Simulation summary

At the HSE06 level, V_O+H+F near the interface of amorphous HfO₂ on amorphous InGaZn₄O₇ (0.2 Å into the a-HfO₂ from interface 1) (remark: one site in one model; one charge is only metastable; includes a wider rearrangement of the stack; this method missed its lab check) shows a transition level above valence band of amorphous InGaZn4O7 (+2/0) of 3.86 eV.